DFT results

Experiment gives LaCuOSe (P4/nmm) a band gap of 2.8 eV (ZrCuSiAs type). Within HSE03, LaCuOSe (lanthanum copper oxyselenide) (space group P4/nmm, tetragonal) is found to have a calculated minimum direct band gap of 2.493 eV. The (11-20) surface of CoCu (space group R-3m) (8.6 Å film) was studied in DFT-PBEsol, where its mean nearest-neighbour distance equals 2.379 Å, its slab thickness d between the centres of the outermost atoms equals 7.384 Å and its minimum nearest-neighbour distance equals 2.281 Å. An isolated sheet of MoW$_2$S$_6$ (space group Cm, monoclinic) (layer count 1) was studied in r²SCAN+D3(BJ), where its reciprocal of the direction-averaged inverse hole effective mass equals 0.611 m_0. Pd$_4$Au$_3$Ag$_2$In$_3$ (010) (space group Imm2, orthorhombic) (film 18.9 angstroms in thickness) was studied in DFT-r2SCAN, where its workfunction equals 4.41 eV. Within DFT-r2SCAN, a Co atom occupying a Pt lattice site in PtPdNi$_2$Si$_4$ (space group Pm, monoclinic) (substituted fraction x = 1/4) (remark: doubtful: it includes the strain energy of another functional's geometry) is found to have a substitution energy of 0.37 eV. Within rigid-ion Morse (force field), Li$_4$SiGeO$_6$ (space group Cm, monoclinic) is found to have a cell volume per atom of 10.5 Å³/atom. Within r²SCAN+rVV10, neutral interstitial Li in CuPt-ordered InP$_{0.5}$As$_{0.5}$ (space group R3m, rhombohedral) (28-atom host supercell, chemical potentials taken from the elemental phases) (remark: doubtful: it includes the strain energy of another functional's geometry) is found to have an energy of formation of -0.32 eV. Sb substituting for Si (next to 4 Si) in SnSi3 (space group P-6m2) (1 in 24) was studied in DFT-PBEsol, where its DOS within ~0.4 eV of E$_F$ equals 0.141 states/eV per atom.